First-principles data

Task: estimate the r2SCAN+rVV10 result for hexagonal GaN(10-10) grown on wurtzite-stannite Cu2HgSiS4(110).
Answer: work of separation (WoS) 0.849 J/m², d_min (film–substrate) 1.97 Å and potential step due to the interface dipole -0.315 eV

Task: estimate the r2SCAN+rVV10 result for full-Heusler Co2FeAl(111) grown on zinc-blende BN(110) (remark: this method failed a lab check: work of separation).
Answer: work of separation (WoS) 2.25 J/m²

Q: What does r2SCAN+rVV10 with HSE06 band edges give for a tetragonal YSi2(101) contact on hexagonal GaN(11-20) (remark: this method failed a lab check: a barrier's change between two metals on one substrate)?
A: The n-type Schottky barrier height is 0.897 eV and the p-type Schottky barrier height is 2.30 eV.

Q: What does r2SCAN+rVV10 give for cubic GeTe(100) grown on orthorhombic Li2PdO2(001)?
A: The work of separation (WoS) is 0.424 J/m², the d_min (film–substrate) is 3.03 Å and the potential step due to the interface dipole is 0.349 eV.

Task: estimate the r2SCAN+rVV10 with HSE06 band edges result for Fm-3m LiF(100) on Pnma SrSnO3(010).
Answer: valence band lineup (LiF measured from SrSnO3) -3.00 eV and conduction band lineup (LiF measured from SrSnO3) 5.27 eV

Q: What does r2SCAN+rVV10 with HSE06 band edges give for a bilayer with MoS2 on top of HfNBr (remark: this method failed a lab check: barrier for holes)?
A: The valence band lineup (HfNBr measured from MoS2) is -0.754 eV.

Task: estimate the r2SCAN+rVV10 with HSE06 band edges result for the Mg(0001)/ML SnO junction (remark: this method failed a lab check: a barrier's change between two contacts, against spectra).
Answer: n-type Schottky barrier height 1.47 eV and p-type Schottky barrier height 2.52 eV

Q: What does r2SCAN+rVV10 with HSE06 band edges give for P63mc ZnO(10-10) on Pnma YScO3(110)?
A: The valence band lineup (ZnO measured from YScO3) is 1.26 eV and the conduction band lineup (ZnO measured from YScO3) is -2.52 eV.

Task: estimate the r2SCAN result for hexagonal Ni2Ta3Th (11-21) (P6/mmm) (ISPIN = 1).
Answer: surface energy per unit area 2.08 J/m²

Task: estimate the r2SCAN+rVV10 with HSE06 band edges result for wurtz-stannite AgCd2GaS4(100) with a tetragonal SnO2(110) overlayer.
Answer: valence band lineup (SnO2 measured from AgCd2GaS4) -2.06 eV and conduction band lineup (SnO2 measured from AgCd2GaS4) -1.43 eV

Task: estimate the r2SCAN+rVV10 result for Nb3N2 (P63/mmc).
Answer: volume per atom 12.3 Å3/atom

Q: What does HSE06 with r2SCAN's spin-orbit shift give for a bilayer with PtSTe on top of PtS2?
A: The calculated energy gap of PtS2 is 2.62 eV and the calculated energy gap of PtSTe is 1.23 eV.

Q: What does r2SCAN+rVV10 with HSE06 band edges give for F-43m AlSb(100) on F-43m YNiSb(100), fit 3?
A: The valence band lineup (AlSb measured from YNiSb) is -0.315 eV and the conduction band lineup (AlSb measured from YNiSb) is 0.838 eV.

Q: What does r2SCAN give for the (10-1) surface of Tc4N (C2/m)?
A: The surface energy per unit area is 2.37 J/m².

Q: What does r2SCAN+rVV10 with HSE06 band edges give for ZrO2(110) (polar orthorhombic hafnia structure) with a V(110) overlayer?
A: The n-type Schottky barrier height is 1.14 eV.

Task: estimate the r2SCAN+rVV10 with HSE06 band edges result for a hexagonal Pm(0001) contact on hexagonal AlN(0001)A, lattice match 2 (remark: this method failed a lab check: a barrier's change between two metals on one substrate; 4f levels left out).
Answer: n-type Schottky barrier height 2.99 eV and p-type Schottky barrier height 2.65 eV